{"formula": "NiAgSn2(02-21) surface", "sg": "No. 164", "case": "non-spin-polarized", "xc": "r²SCAN+rVV10", "work function [eV]": 4.41}
{"formula": "Ta3Ru4Cu", "sg": "No. 47", "xc": "r2SCAN", "density [g/cm³]": 13.98, "energy above competing phases [meV/atom]": 7, "cohesive energy [eV/atom]": 6.97, "states at Fermi level [per eV per atom]": 0.27}
{"formula": "KAg7Ta4Nb4O24", "sg": "I4mm", "xc": "HSE06", "volume [Å³/atom]": 12.5}
{"formula": "MgIn2GeN4", "sg": "No. 121", "case": "H interstitial defect", "xc": "r2SCAN", "volume that one added H atom takes up [Å³]": 9.4, "change of the cell's net moment with one H atom added [μB]": 0.00}
{"formula": "La3Ag8Al3", "sg": "No. 12", "xc": "r2SCAN", "magnetic moment [μB/atom]": 0.00}
{"formula": "CePdBi", "sg": "No. 216", "xc": "r²SCAN+rVV10", "bulk modulus [GPa]": 81}
{"formula": "Pt5Cd", "sg": "No. 65", "xc": "r²SCAN+rVV10", "elongation of the equilibrium shape": 1, "flatness of the equilibrium shape": 1.01, "mean surface energy of the equilibrium shape [J/m²]": 2.00, "formation energy of a 5 nm particle [eV per atom]": 0.076, "sphericity of the equilibrium shape": 0.94}
{"formula": "L21 Ir2MnGa", "case": "neutral vacancy on the Mn sublattice, under manganese-rich conditions", "xc": "r2SCAN", "formation energy [eV]": 1.93}
{"formula": "CaCoOSe(11-20) surface", "sg": "No. 186", "xc": "r²SCAN+rVV10", "surface energy [J/m2]": 0.96}
{"formula": "Cu2CdSiTeS3", "sg": "No. 8", "xc": "r²SCAN+rVV10", "calculated least direct gap [eV]": 1.10}
{"formula": "CoTe7Se8O32", "sg": "No. 1", "xc": "r2SCAN", "magnetic moment [μB/atom]": 0.00}
{"formula": "LiPt2Ge", "sg": "No. 63", "xc": "r2SCAN", "shear modulus [GPa]": 49, "Young's modulus [GPa]": 131}